Computed values

At the PBE level, a (100)-oriented surface of C5 Hf4 Ti1 (#12) (13.9 Å thick) shows an E_vac − EF of 3.75 eV.